Simulation summary

Ti6CuTe2 (P-62m) by SG4 -> ΔHf -0.43 eV per atom
Ba3SrZn8Al2Sn6 (Fmm2) by r²SCAN -> ΔHf -0.41 eV per atom